Calculated properties

crystal, space group, theory, result
AuSc5Zn4, P4/mmm, r2SCAN, interband ε2 (3 eV) 11; interband ε2 (5 eV) 7.7
CuSb2Sr, P4/nmm, r2SCAN+rVV10, interband ε2 (3 eV) 7.7; interband ε2 (5 eV) 8.0
Al5LaNi, P4/mmm, r2SCAN, interband ε2 (0.5 eV) 22; interband ε2 (0.75 eV) 24; interband ε2 (1 eV) 28; interband ε2 (1.25 eV) 26; interband ε2 (1.5 eV) 20; interband ε2 (2 eV) 22
AgAu6Pt, P4/mmm, r2SCAN, interband ε2 (3 eV) 8.1; interband ε2 (5 eV) 5.3
Al4Co3Pt, P4/mmm, r2SCAN, interband ε2 (0.5 eV) 32; interband ε2 (0.75 eV) 26; interband ε2 (1 eV) 15; interband ε2 (1.25 eV) 16; interband ε2 (1.5 eV) 17; interband ε2 (2 eV) 14
CoS2, Pnnm, r2SCAN, interband ε2 (0.5 eV) 22; interband ε2 (0.75 eV) 16; interband ε2 (1 eV) 8.8; interband ε2 (1.25 eV) 4.6; interband ε2 (1.5 eV) 3.5; interband ε2 (2 eV) 7.3
SrNiSn2, R-3m, r2SCAN, interband ε2 (0.5 eV) 13; interband ε2 (0.75 eV) 21; interband ε2 (1 eV) 13; interband ε2 (1.25 eV) 13; interband ε2 (1.5 eV) 13; interband ε2 (2 eV) 10
C3NZr4, R-3m, r2SCAN, interband ε2 (0.5 eV) 26; interband ε2 (0.75 eV) 20; interband ε2 (1 eV) 11; interband ε2 (1.25 eV) 10; interband ε2 (1.5 eV) 7.6; interband ε2 (2 eV) 6.8
C3Ce2Mo2, C2/m, r2SCAN, interband ε2 (3 eV) 13; interband ε2 (5 eV) 12
CoRh2Ir, I-4m2, r2SCAN, interband ε2 (3 eV) 16; interband ε2 (5 eV) 5.3
Sc2ZnN, Cmcm, r2SCAN, interband ε2 (3 eV) 7.9; interband ε2 (5 eV) 7.7
Y3Ga5, Cmcm, r2SCAN, interband ε2 (3 eV) 14; interband ε2 (5 eV) 9.4
Ta4Mo3Cr, P4/mmm, r2SCAN, interband ε2 (0.5 eV) 76; interband ε2 (0.75 eV) 38; interband ε2 (1 eV) 35; interband ε2 (1.25 eV) 26; interband ε2 (1.5 eV) 18; interband ε2 (2 eV) 17
In5Zn, C2/m, r2SCAN, interband ε2 (3 eV) 3.8; interband ε2 (5 eV) 0.81
Al3MgY5, P63/mcm, r2SCAN, interband ε2 (3 eV) 11; interband ε2 (5 eV) 6.8
Cu4RhY, F-43m, r2SCAN, interband ε2 (3 eV) 9.6; interband ε2 (5 eV) 7.7